low-density amorphous structure of InGaZnO4 at 5.24 grams per cubic centimetre, O atom (bonded to 2 Ga and 1 Zn; 3.78 Å from the defect) at interstitial H (charge -1; as a hydroxyl; nearest metals Ga at 2.5 Å, In at 2.6 Å, In at 2.9 Å, Ga at 2.9 Å and In at 3.0 Å) by LAK on r2SCAN geometries (remark: such values missed their lab check; a learned potential made the glass; metals trap two of the electrons, and in HSE06 such forms are almost never as stable as charge +1; includes a lasting rearrangement of the glass) => ¹⁷O quadrupole coupling C_Q (eQV_zz/h) 4.95 MHz